Computed values

B19 CdAu (Pmma); DFT (PBEsol); electrical resistivity at 300 K 6.2 micro-ohm cm